Simulation summary

Crystal; Symmetry; Method; Result
FeNi; Pnma; r²SCAN; "average QTAIM atomic volume of Fe 10.8 Å^3; average QTAIM atomic volume of Ni 11.8 Å^3"
La6Al7; R-3m; r²SCAN; "average QTAIM atomic volume of La 26.9 Å^3; average QTAIM atomic volume of Al 23.8 Å^3"
MgCdBr4; R-3m; r2SCAN+rVV10; "average QTAIM atomic volume of Mg 6.0 Å^3; average QTAIM atomic volume of Cd 16.5 Å^3; average QTAIM atomic volume of Br 35.8 Å^3"
HfMnGa5; P4/mmm; r²SCAN; "average QTAIM atomic volume of Hf 14.9 Å^3; average QTAIM atomic volume of Mn 12.4 Å^3; average QTAIM atomic volume of Ga 17.6 Å^3"
ScNb6Sn5; R-3m; r²SCAN; "average QTAIM atomic volume of Sc 13.2 Å^3; average QTAIM atomic volume of Nb 17.4 Å^3; average QTAIM atomic volume of Sn 25.9 Å^3"
NbCoAu; Cmcm; r²SCAN; "average QTAIM atomic volume of Nb 13.8 Å^3; average QTAIM atomic volume of Co 12.8 Å^3; average QTAIM atomic volume of Au 19.5 Å^3"
TaNbC; P3m1; r²SCAN; "average QTAIM atomic volume of Ta 15.8 Å^3; average QTAIM atomic volume of Nb 14.8 Å^3; average QTAIM atomic volume of C 11.2 Å^3"
Sr3Ag4In7; C2/m; r²SCAN; "average QTAIM atomic volume of Sr 20.3 Å^3; average QTAIM atomic volume of Ag 26.2 Å^3; average QTAIM atomic volume of In 27.2 Å^3"